Computed values

Q: What does r²SCAN+rVV10 give for C8H15N3O2S [P-1]?
A: The mean Bader charge (C) is 0.48 e, the mean Bader charge (H) is 0.17 e, the mean Bader charge (O) is -1.27 e, the mean Bader charge (N) is -1.25 e and the mean Bader charge (S) is -0.06 e.

Task: estimate the r2SCAN result for cubic MnCuZn2 [Fm-3m].
Answer: mean Bader charge (Mn) 0.51 e, mean Bader charge (Cu) -0.28 e and mean Bader charge (Zn) -0.12 e

Q: What does r2SCAN give for tetragonal TiVPt2 [P4/mmm]?
A: The mean Bader charge (Ti) is 1.49 e, the mean Bader charge (V) is 1.07 e and the mean Bader charge (Pt) is -1.28 e.

Q: What does r2SCAN give for monoclinic Ru2Ir [Cm]?
A: The mean Bader charge (Ru) is 0.14 e and the mean Bader charge (Ir) is -0.28 e.